DFT results

Compound	Space group	System	Functional	Remark	Result
cubic ruthenium monosilicide (RuSi)	Pm-3m	boron trapped by the silicon vacancy, B next to 4 Ru and 1 Si, including the vacancy's formation, B taken from α-rhombohedral B, removed Si referred to the pure element	r2SCAN+rVV10 on rescaled r2SCAN geometries	not checked against measurements	dissolution energy neglecting zero-point vibrations 1.67 eV
amorphous MgAl2O4	-	reaction Mg-O + H2O → Mg-OH + H-O of one molecule with one Mg-O bond, at one 2.08 Å bond picked as typical, with the attacked Mg bonded to 5 O, and the leaving O to 1 Al and 3 Mg at angles of 89°, 109° and 128° to the bond	transition-state theory on r2SCAN+rVV10	not checked against measurements; a learned potential made the glass; other bonds change too; the search is unsure in glasses with a metal; no tunnelling or back reaction	log₁₀ k_eff (effective rate per bond in s⁻¹, equilibrium with 1 bar gas, 400 °C) -4.6; log₁₀ k_eff (effective rate per bond in s⁻¹, equilibrium with 1 bar gas, 900 °C) -0.8
α-quartz SiO2	P3221	Ga on Si's site next to interstitial H, charge +1, spin 1/2, about C1 symmetry, nucleus: O with 1 Si at 1.70 Å and 1 Ga at 1.91 Å, with the most spin	r2SCAN on HSE06 geometries	HSE06, which gave the structure, may spread the hole too far	¹⁷O quadrupole coupling constant -8.39 MHz; atomic spin population (Voronoi partitioning) 0.604 electrons
atomic Ir adsorbed on Ir(211) precovered with 5.5 H per nm²	-	1.09 nm² cell	rev-vdW-DF2	-	d_min(Ir_ads-Ir_surf) 2.54 Å
orthorhombic Pca2_1 Hf0.5Zr0.5O2 with Al and Si on 6.25% and 3.12% of the cation sites and compensating V_O on 1.56% of the O sites	-	stress-free, one quasi-random Zr15Hf14Al2SiO63 cell, uniform polarization reversal with oxygen crossing the cation planes, through Pbcm	r2SCAN+rVV10	the polar phase is strongly distorted	mean distance moved by the anions relative to the cations 0.854 Å; path-averaged dynamical charge of the anion -2.01 e
Si(100)-(2×1) slab fully Cl-capped at the dimers, one Cl per dimer atom	-	etch step Cl(g) → Cl (on the site's own Si), with the surface's Ge-Si (the named bond) parted (the first reaction of Cl• near the Si-Ge back bond of (*Ge)(*Si)SiCl2; once the site has reacted with 1 Cl2; Ge in place of one of the site's Si neighbours), 1.18 nm² cell	r2SCAN+rVV10	includes the strain of a crowded layer; the saddle may be that of another motion	Si-Cl separation at the saddle point (bond formed in the reaction) 3.39 Å; minimum possible magnitude of the TS imaginary frequency 37 cm⁻¹
the first transition state in the aqueous cleavage of the Si-Ge bond of SiHF2-GeH3 (a cluster model of SiGe) by HF	-	3 further explicit waters, etchant at 1 mol/L, associative path; at this point: Si-F forms and H transfer	ωB97M-V/SMD//B3LYP-D4	-	Wiberg bond order (WBO) of the silicon–germanium bond to the leaving group 0.95; IAO partial charge of the central Si 1.35 e; leaving-germanium IAO charge 0.19 e; WBI of the forming Si–F bond 0.13
the asymmetric 26.5° grain boundary (7 -12 4)/(-13 -6 2) (Σ19) in fcc Rh	-	-	r²SCAN	-	excess volume per unit area 0.36 Å; shortest Rh-Rh contact 2.41 Å